First-principles data

| formula | system | functional | remark | core-level C 1s binding-energy shift (relative to C bonded to 2 C and F in gaseous C4F6) [eV] |
|---|---|---|---|---|
| amorphous SiO2 surface at a coverage of 4.1 Si-CH3 groups per nm² | C atom (in C4F5; bonded to 3 C) of reacted hexafluorobutadiene (split into C5H3F5 (with CH3 from the slab, with no bond to the surface) and F (on Si)), coverage = 0.69/nm2 | HSE06 ΔSCF on r2SCAN+rVV10 geometries | not checked against measurements; one small patch, and a learned potential made the glass; other products may be lower | -2.74 |